Calculated properties

Cs2PbTe2 [Ibam], biaxially strained by -2.4% in the (001) plane
functional: r2SCAN
remark: doubtful
hole mass (harmonic mean over directions): 0.991 m_e

PbHgZnSe3 [P3m1]
functional: GLLB-SC
hole mass (harmonic mean over directions): 0.635 m_e